* a-Ge–Si–Se–S (43 at.% Ge, 8 at.% Si, 24 at.% Se and 25 at.% S): r²SCAN (remark: a learned potential made the glass) static dielectric constant ε$_{0}$ 16.9
* amorphous tantalum tellurium oxide (Te/(Ta+Te) = 0.5): r²SCAN with HSE06's shift (remark: a learned potential made the glass) calculated optical gap E$_{opt}$ from Tauc extrapolation 3.95 eV, refractive index at 633 nm 2.160
* a-As–Se–S (5 at.% As, 68 at.% Se and 27 at.% S): r²SCAN (remark: a learned potential made the glass) static dielectric constant ε$_{0}$ 7.04
* amorphous zinc germanium indium oxide (Ge/(Zn+Ge+In) = 0.3, In/(Zn+Ge+In) = 0.08): r²SCAN (remark: a learned potential made the glass) static dielectric constant ε$_{0}$ 11.4
* amorphous Si79Mg21 oxide: r²SCAN (remark: a learned potential made the glass) formation energy E$_{f}$ -2.892 eV per atom
* amorphous silicon boron phosphorus oxide (B/(Si+B+P) = 0.38, P/(Si+B+P) = 0.1): r²SCAN with HSE06's shift (remark: a learned potential made the glass) calculated optical gap E$_{opt}$ from Tauc extrapolation 7.95 eV, refractive index at 633 nm 1.458
* a-SiCaON (34.7 at.% Si, 2.2 at.% Ca, 46.1 at.% O and 17 at.% N): r²SCAN+rVV10 (remark: a learned potential made the glass) mass density 2.426 g cm⁻³, tensile modulus 92.4 GPa, average cation coordination 4.13, average bond length d$_{avg}$ 1.736 Å, ΔE$_{f}$ -2.37 eV per atom
* amorphous tantalum bismuth titanium oxide (Bi/(Ta+Bi+Ti) = 0.37, Ti/(Ta+Bi+Ti) = 0.13): r²SCAN with HSE06's shift (remark: a learned potential made the glass) calculated optical gap E$_{opt}$ from Tauc extrapolation 4.11 eV, refractive index at 633 nm 2.247
* a-HfLaAlON (17.9 at.% Hf, 12.1 at.% La, 11.6 at.% Al, 32.7 at.% O and 25.7 at.% N): r²SCAN with HSE06's shift (remark: a learned potential made the glass) calculated optical gap E$_{opt}$ from Tauc extrapolation 3.68 eV, refractive index at 633 nm 2.240
* amorphous Ti51Bi49 oxide: r²SCAN+rVV10 (remark: a learned potential made the glass) mass density 6.675 g cm⁻³, tensile modulus 73.5 GPa, average cation coordination 5.64, average bond length d$_{avg}$ 2.143 Å, ΔE$_{f}$ -2.44 eV per atom
* amorphous hafnium aluminum oxide (Al/(Hf+Al) = 0.05): r²SCAN (remark: a learned potential made the glass) static dielectric constant ε$_{0}$ 17.6
* amorphous zinc silicon tungsten tin oxide (Si/(Zn+Si+W+Sn) = 0.29, W/(Zn+Si+W+Sn) = 0.2, Sn/(Zn+Si+W+Sn) = 0.12): r²SCAN+rVV10 (remark: a learned potential made the glass) mass density 5.150 g cm⁻³, tensile modulus 77.7 GPa, average cation coordination 4.56, average bond length d$_{avg}$ 1.873 Å, ΔE$_{f}$ -2.21 eV per atom
* amorphous Hf65Lu35 oxynitride with 50% N: r²SCAN (remark: a learned potential made the glass) static dielectric constant ε$_{0}$ 22.3
* amorphous Si67Al33 oxynitride with 30% N: r²SCAN (remark: a learned potential made the glass) static dielectric constant ε$_{0}$ 6.58
* a-Ti-Si-Te-O (cation ratio Ti:Si:Te = 85:10:5): r²SCAN with HSE06's shift (remark: a learned potential made the glass) calculated optical gap E$_{opt}$ from Tauc extrapolation 4.06 eV, refractive index at 633 nm 2.309
* a-Si$_{0.6}$N$_{0.4}$:H (50 at.% H, mass density 1.970 g cm⁻³): r²SCAN with HSE06's shift (remark: a learned potential made the glass; this method failed a lab check: refractive index) refractive index at 633 nm 1.966
* a-Ge–Te–Se (8 at.% Ge, 40 at.% Te and 52 at.% Se): r²SCAN+rVV10 (remark: a learned potential made the glass) mass density 4.916 g cm⁻³, tensile modulus 15.4 GPa, mean number of nearest neighbours 2.27, average bond length d$_{avg}$ 2.550 Å, ΔE$_{f}$ 0.0335 eV per atom
* a-Ge–As–Te–Se (23 at.% Ge, 29 at.% As, 9 at.% Te and 39 at.% Se): r²SCAN with HSE06's shift (remark: a learned potential made the glass; this method failed a lab check: Tauc gap, between like materials) calculated optical gap E$_{opt}$ from Tauc extrapolation 1.17 eV
* amorphous Ni50B30Ta20: r²SCAN (remark: a learned potential made the glass) mass density 10.83 g cm⁻³, average bond length d$_{avg}$ 2.442 Å, ΔE$_{f}$ -0.250 eV per atom
* amorphous zirconium bismuth niobium oxide (Bi/(Zr+Bi+Nb) = 0.4, Nb/(Zr+Bi+Nb) = 0.1): r²SCAN with HSE06's shift (remark: a learned potential made the glass) calculated optical gap E$_{opt}$ from Tauc extrapolation 3.74 eV, refractive index at 633 nm 2.312
* amorphous lanthanum tantalum oxide (Ta/(La+Ta) = 0.5): r²SCAN+rVV10 (remark: a learned potential made the glass) mass density 7.261 g cm⁻³, tensile modulus 88.1 GPa, average cation coordination 6.58, average bond length d$_{avg}$ 2.272 Å, ΔE$_{f}$ -3.45 eV per atom
* amorphous zinc tungsten germanium indium oxide (W/(Zn+W+Ge+In) = 0.2, Ge/(Zn+W+Ge+In) = 0.11, In/(Zn+W+Ge+In) = 0.09): r²SCAN with HSE06's shift (remark: a learned potential made the glass) calculated optical gap E$_{opt}$ from Tauc extrapolation 3.68 eV, refractive index at 633 nm 1.994
* amorphous Hf69Zr14Ta12La5 oxide: r²SCAN with HSE06's shift (remark: a learned potential made the glass) calculated optical gap E$_{opt}$ from Tauc extrapolation 5.07 eV, refractive index at 633 nm 2.111
* a-(Zr$_{0.95}$Hf$_{0.05}$)O$_{2}$: r²SCAN (remark: a learned potential made the glass) static dielectric constant ε$_{0}$ 23.5